PBEsol run on As3GaIn3N in R3m, No. 160, external pressure of 2 GPa finished: volume = 23 Å3/atom
r2SCAN run on O2Sr in I4/mmm, No. 139, external pressure of 3 GPa finished: calculated minimum vertical band gap = 3.464 eV
LDA run on C7H5N3S6 in P-1, No. 2 finished: directional harmonic mean hole mass ⟨1/mh*⟩⁻¹ = 1.513 mₑ
WC run on Al3Mo2 in I4/mmm, No. 139, under biaxial strain of +2.4% in the (001) plane finished: density of states within about 0.2 eV of the Fermi energy = 0.513 states/eV per atom
BEEF-vdW run on NiS4Zr2 in Cm, No. 8, -4.5% uniaxial strain parallel to [010] finished: energy relative to the unstrained structure = 18.32 meV/atom, uniaxial stress (tension positive) = -6.649 GPa
PET-MAD-S 1.6 (machine-learned potential) run on ordered MgGeP1.5As0.5 in Amm2, No. 38, P1-type order, 50% pairs of dissimilar atoms finished: formation energy = -0.3 eV atom⁻¹
PBEsol run on Al3Zn3Zr2 in Pmmm, No. 47 (remark: without LO-TO splitting) finished: maximum zone-center phonon frequency (no LO-TO splitting) = 335 cm⁻¹
r2SCAN run on Cu2IrMo2Pt3 in Pmm2, No. 25 finished: K0 = 261 GPa